First-principles data

monoclinic K2Ti8O17 (space group C2/m, no. 12) | DFT-r2SCAN | average net Bader charge per K atom: 0.88 e | average net Bader charge per Ti atom: 2.32 e | average net Bader charge per O atom: -1.20 e
TlAsClF3 (space group P-1) | DFT-r2SCAN | mean Bader basin volume V_Bader of Tl: 31.5 Å³ | mean Bader basin volume V_Bader of As: 15.8 Å³ | mean Bader basin volume V_Bader of Cl: 31.6 Å³ | mean Bader basin volume V_Bader of F: 15.7 Å³
Ti6IrSn2 (space group P-62m) | DFT-r2SCAN | plasma frequency: 2.52 eV | root mean square (RMS) electron velocity on the Fermi surface: 3.12 ×10⁵ m/s | product of resistivity and mean free path: 28.2 ×10⁻¹⁶ Ω m² | minimum plasma frequency: 1.12 eV | largest principal plasma frequency: 4.07 eV | ρλ product along the best axis: 12.0 ×10⁻¹⁶ Ω m²
tetragonal TaMoPt2 (space group I4/mmm, no. 139) | DFT-r2SCAN | R(450 nm): 59 % | R(550 nm): 60 % | R(633 nm): 61 % | R(650 nm): 62 %
ZrSe2 (space group I4/m) | r2SCAN+rVV10 | mean Bader basin volume V_Bader of Zr: 13.4 Å³ | mean Bader basin volume V_Bader of Se: 34.3 Å³
monoclinic CsSr(CO3)2 (space group C2/c, no. 15) | DFT-r2SCAN | average net Bader charge per Cs atom: 0.91 e | average net Bader charge per Sr atom: 1.72 e | average net Bader charge per C atom: 2.39 e | average net Bader charge per O atom: -1.23 e
tetragonal Ca3GaSn12 (space group P4/mmm, no. 123), 119Sn nuclear gamma resonance (NGR) spectrum | DFT-r2SCAN | average isomer shift relative to CaSnO3 or SnO2: 2.65 mm/s
tetragonal LaRuSi3 (space group I4mm, no. 107) | DFT-r2SCAN | bulk elastic modulus: 120 GPa
MnSb2H4F16 (space group P-1) | r2SCAN+U+rVV10 | H 1s orbital occupancy per atom: 0.3 | H 1s-band center vs. VBM (occupied states): -7.69 eV | F 2p orbital occupancy per atom: 5.6 | F 2p-band center vs. VBM (occupied states): -3.90 eV
Sr2SiS4 (space group P21/m) | DFT-r2SCAN | EFG Vzz (Si): 0.36 ×10²¹ V/m² | EFG asymmetry (Si): 0.36
hexagonal HfNiCuAl (space group P-6m2, no. 187) | DFT-r2SCAN | electronic density of states at the Fermi level N(EF): 0.60 per eV per atom
orthorhombic LaYPt2Ge4 (space group Immm, no. 71) | DFT-r2SCAN | enthalpy of formation: -1.00 eV per atom
InGa2PaBr8 (space group P2/m) | r2SCAN + SOC | valence-band spin-splitting energy: 0.00 meV | k-linear spin-splitting coefficient of the valence band: 0.00 eV Å | CB spin splitting: 0.00 meV | spin-splitting parameter α of the conduction band: 0.00 eV Å
tetragonal La2Rh2AsPO2 (space group P4mm, no. 99) | DFT-r2SCAN | R(450 nm): 36 % | R(550 nm): 40 % | R(633 nm): 34 % | R(650 nm): 32 %
orthorhombic SmZn3 (space group Pnma, no. 62) | DFT-r2SCAN (remark: 4f levels left out) | calculated band gap: 0.00 eV
monoclinic Mg2NiO3 (space group C2/m, no. 12) | r2SCAN+U | EFG Vzz (Ni): 0.066 ×10²¹ V/m² | EFG asymmetry (Ni): 0.47 | abs(CQ) for Ni: 0.260 MHz | maximum nickel nuclear quadrupole resonance (NQR) frequency: 0.135 MHz
rhombohedral Sc4Pt2Al (space group R-3m, no. 166) | DFT-r2SCAN | real permittivity ε′ at 633 nm: 0.95 | imaginary permittivity ε″ at 633 nm: 14
CuAsS2 (space group Pna21) | DFT-HSE06 | calculated band gap: 1.12 eV
trigonal RbSnVBr6 (space group P312, no. 149) | r2SCAN+U+rVV10 | magnetization M: 0.00 μ_B/atom
orthorhombic WNi2Si3 (space group Pmc21, no. 26) | DFT-r2SCAN | CIE 1976 lightness: 74 | color coordinate a*: 0.00 | b*: 3 | metric chroma C*ab: 3
orthorhombic MgSn2O2(PO4)2 (space group Fdd2, no. 43) | DFT-r2SCAN | enthalpy of formation: -2.23 eV per atom
trigonal AgPdV2S4 (space group P-3m1, no. 164) | DFT-r2SCAN | partial DOS of Ag 4d states at EF per eV and Ag atom: 0.011 | partial DOS of Pd 4d states at EF per eV and Pd atom: 0.81 | partial DOS of V 3d states at EF per eV and V atom: 0.94 | partial DOS of S 3p states at EF per eV and S atom: 0.12
orthorhombic MoNi2Rh (space group Pmmn, no. 59) | DFT-r2SCAN | width of the hyperbolic frequency range: 0.00 eV | avg. Im ε_inter for λ from 800 to 2500 nm: 56
Sr2PdAlO6 (space group I4/m) | DFT-r2SCAN | minimum aluminum–oxygen bond distance d_min: 1.89 Å | minimum palladium–oxygen bond distance d_min: 1.97 Å | minimum strontium–oxygen bond distance d_min: 2.60 Å